Computed values

cubic In₃Th in Pm3̄m | DFT (r2SCAN) | modulus of elasticity in shear: 35.1 GPa | elastic modulus (E): 91 GPa
Pb5O4S in Pmmn | r²SCAN+rVV10 | magnetic moment per atom: 0.00 μB per atom
orthorhombic Cr₄O₇Sr₃ in Cmmm | r²SCAN+U | volume per atom: 13.7 A^3/atom
hexagonal BF₃Mg₃O₃ in P6₃/m | DFT (r2SCAN) | magnetic moment per atom: 0.00 μB per atom